First-principles data

compound & space group & case & method & remark & K$_0$ [GPa] & experiment \\
\hline
orthorhombic iron cobalt boride FeCo$_3$B$_2$ & Fmm2 & - & DFT-PBEsol & - & 274 & - \\
cubic ordered Mo$_{0.25}$W$_{0.75}$O$_2$ & Pm$\bar{3}$m & - & DFT-PBEsol & - & 307 & - \\
hexagonal barium gold arsenide BaAuAs & P$\bar{6}$m2 & - & DFT-HSE06 & - & 56 & - \\
cubic intermetallic IrCoCuAl & F$\bar{4}$3m & - & DFT-HSE06 & - & 180 & - \\
trigonal Pt$_2$NbS$_3$Se$_3$ & P3m1 & - & rVV10 & - & 48 & - \\
Gd3ScO & Pm-3m & - & DFT-HSE06 & not the ground state & 68 & - \\
monoclinic indium copper gallium oxide In$_2$CuGa$_3$O$_6$ & C2/m & - & MACE-MPA-0 (machine-learned potential) & - & 134 & - \\
hexagonal intermetallic ZrNi$_2$Hg$_3$ & P6/mmm & - & PET-OMat-S (machine-learned potential) & - & 111 & - \\
tetragonal zirconium niobium telluride Zr$_2$NbTe$_2$ & I4/mmm & - & rVV10 & - & 53 & - \\
cubic TiS$_2$ & - & - & DFT-PBEsol & - & 53 & TiS2 (P-3m1): bulk modulus = 45.9 GPa \\
trigonal scandium aluminum tungsten oxide ScAlWO$_6$ & P$\bar{3}$1c & - & BEEF-vdW & - & 166 & - \\
trigonal Si$_7$C$_5$ & P31m & - & DFT (LDA) & - & 192 & - \\
ordered In0.5Al0.5GaS3 & Cm & - & DFT-PBEsol & - & 70 & - \\
ordered CuAlSe0.5S0.5Te & C2 & - & DFT-PBEsol & - & 67 & - \\
rhombohedral BiKSSe & R3m & - & PET-OMAD-S (machine-learned potential) & - & 36 & - \\
orthorhombic ordered Sn$_{0.25}$Si$_{0.75}$Pb & Amm2 & - & MACE-MPA-0 (machine-learned potential) & - & 36 & - \\
tetragonal zirconium tantalum silicide ZrTa$_2$Si$_2$ & P4/mbm & - & DFT-PBEsol & - & 194 & - \\
monoclinic Na$_2$H$_2$S & C2/c & - & DFT-PBEsol & - & 29 & - \\
monoclinic scandium lanthanum oxide ScLaO$_3$ & C2/c & - & DFT-PBEsol & - & 156 & - \\
rhombohedral Ga$_3$InP$_3$Sb & R3m & - & MACE-MPA-0 (machine-learned potential) & - & 58 & - \\
orthorhombic niobium tungsten vanadium silicide NbWV$_2$Si$_4$ & Pmm2 & - & PET-MAD-S 1.6 (machine-learned potential) & doubtful: it relaxed to a cell whose proportions differ from the given one's by over 8% & 178 & - \\
SrCaB4C4 & I422 & - & SG4 & - & 138 & - \\
BeMg3S3Se & R3m & - & DFT-PBEsol & - & 59 & - \\
tetragonal calcium silver gallium germanide CaAgGa$_2$Ge & I4mm & - & DFT-PBEsol & - & 66 & - \\
orthorhombic Al$_2$Ga$_2$N$_3$P & Cmm2 & - & DFT-PBEsol & - & 151 & - \\
ordered CdS0.2Te0.2Se0.6 & P1 & - & PET-OMAD-S (machine-learned potential) & - & 50 & - \\
Sn3S4Se2 & C2/m & - & DFT (LDA) & - & 39 & - \\
orthorhombic titanium vanadium carbide TiV$_2$C$_2$ & Immm & - & PET-OMAD-S (machine-learned potential) & - & 205 & - \\
InGa3Al2N6 & P-4m2 & - & PET-OMAD-S (machine-learned potential) & - & 175 & - \\
tetragonal SrBa$_2$NP & P4/mmm & - & PET-MAD-S 1.6+D3(BJ) (machine-learned potential) & - & 50 & - \\
tetragonal ordered Sr$_{0.5}$Ca$_{0.5}$O & P4/nmm & superlattice with a 2 + 2 repeat & PET-MAD-S 1.6 (machine-learned potential) & - & 93 & - \\
orthorhombic iridium silicide IrSi$_2$ & Cmce & - & PET-OMat-S (machine-learned potential) & - & 180 & - \\